DFT results

LiNbO3-type magnesium titanate (-1.5% uniaxial strain along [0001]) was studied in PBEsol+DMFT, where its calculated energy band gap equals 4.7 eV. Measurements on unstrained MgTiO3 (R-3) find a band gap of 3.7 eV (298 K).

tetragonal B₂PSb (I-42d, no. 122) (on the lattice of B2PAs) was studied in HSE, where its calculated energy band gap equals 1.5 eV.

Within DD-r²SCANH, Sr2Zr3O8 (C2/m) is found to have a calculated energy band gap of 6.9 eV.

trigonal As₂Sn₂Te₅ (P-3m1, no. 164) (+2% biaxial strain in the (0001) plane) was studied in HSE (remark: doubtful: the k-points may have missed a band edge, or a crossing of bands), where its calculated energy band gap equals 0.3 eV.

Mg2C3 (Pnnm) (+4.5% shear strain between [001] and [010]) was studied in HSE, where its calculated energy band gap equals 2.5 eV.

tetragonal Li₃NaTe₂ (P-4m2, no. 115) was studied in HSEsol, where its calculated energy band gap equals 3.2 eV.

Within SCAN, orthorhombic Se₃TeTi₆ (Amm2, no. 38) is found to have a calculated energy band gap of 0.0 eV.

rhombohedral C₂HfZr₂ (R-3m, no. 166) was studied in HSE, where its calculated energy band gap equals 0.0 eV.

orthorhombic AgTa₃ (Cmmm, no. 65) was studied in TM, where its calculated energy band gap equals 0.0 eV.

tetragonal BiOPSr₄ (I4mm, no. 107) was studied in optB86b-vdW, where its calculated energy band gap equals 1.1 eV.

delta-AuSn (P6₃/mmc, no. 194) (-0.5% uniaxial strain along [11-20]) was studied in GGA-PBEsol, where its calculated energy band gap equals 0.0 eV. Experimentally, unstrained AuSn (B8_1, P63/mmc) has a band gap of 0 eV (a metal, no gap).

Within HSE, Pd5SbGe (P4/mmm) is found to have a calculated energy band gap of 0.0 eV.